Computed values

CaRu6P4 (space group P-6m2), Se substituting for P (9-fold site), 1 in 12; optB88-vdW (remark: doubtful: it includes the strain energy of another functional's geometry); substitutional energy 2.5 eV
MnRh4NiGa2 (space group P4/mmm), neutral Ga vacancy (site 1 of 2), 32-atom cell, from the pure elements; r²SCAN; formation enthalpy 3.8 eV
VRuNiGa (space group No. 119); LDA (remark: doubtful: it includes the strain energy of another functional's geometry); formation energy -0.3 eV/atom
BiSb2GaTe6 (space group No. 1), neutral tellurium monovacancy (next to 2 Ga), 30-atom simulation cell; LDA; computed ε(lowest unoccupied) − ε(highest occupied) 0.105 eV
Cu3InO6 (space group No. 65), zinc-for-copper substitution (4-fold site), 1 out of 9; r²SCAN; D(E) averaged from about 0.4 eV below to about 0.4 eV above E_F 0.255 states/eV per atom; degree of spin polarisation around E_F -5.36 %; net magnetic moment of the simulation cell (spin only) 10.72 Bohr magnetons; maximum local spin moment 0.936 Bohr magnetons
SrCaAg (space group No. 107), neutral strontium monovacancy, 27-atom simulation cell; GGA-PBEsol; D(E) averaged from about 0.4 eV below to about 0.4 eV above E_F 0.862 states/eV per atom
ZrMo2B4 (space group Immm), (100) surface, 7.8 Å film; r²SCAN; work function Φ 4.3 eV
MnAuO3 (space group P21/m); r²SCAN (remark: not the ground state); formation energy -1.1 eV/atom
MnFe6Ge6 (space group No. 191); GGA-PBEsol; K_0 177 GPa
KLi2LuSb2 (space group No. 164), magnesium-for-lithium substitution, 1 out of 18; HSE; substitutional energy 1.3 eV
RbVOBr4 (space group No. 5), neutral oxygen monovacancy, 28-atom simulation cell; HLE17; net magnetic moment of the simulation cell (spin only) 2.021 Bohr magnetons; maximum local spin moment 1.381 Bohr magnetons
Sc4FeCo3 (space group No. 139), (100) surface plane, d_slab = 6.5 Å; r2SCAN+rVV10; D(E) averaged from about 0.2 eV below to about 0.2 eV above E_F 0.797 states/eV per atom; maximum local spin moment 2.676 Bohr magnetons